First-principles data

| Compound | Symmetry | Case | Method | Remark | Work function [eV] |
|---|---|---|---|---|---|
| tetragonal WCrN2(110) surface | I4mm | t_film = 5.9 Å | LDA | doubtful | 4.4 |
| hexagonal NbSeTe | P63mc | two-dimensional crystal, 3L | PBE+D3(BJ) | doubtful | 5.0 |
| cubic PdAsSe(110) surface | P213 | t_film = 12.9 Å | PBEsol | - | 5.1 |
| Y4C4IBr3 | - | sheet | PBE | doubtful | 4.4 |